* SnAuAgPd$_{3}$ [No. 6]: AM05 (remark: doubtful: it includes the strain energy of another functional's geometry) energy of mixing from Pd3Ag2Sn and Pd3Au2Sn in the Cmmm structure -5.346 meV/atom